compound & symmetry & system & theory & atomic magnetic moment of iron [μ_B] & V$_{rel}$ [Å³] & shortest Fe-B interatomic distance [Å] \\
\hline
hexagonal TaB$_2$ & P6/mmm & single additional Fe atom, having replaced one B by kick-out, that B pushed off its site & DFT-r2SCAN & 0 & 17.5 & 1.90 \\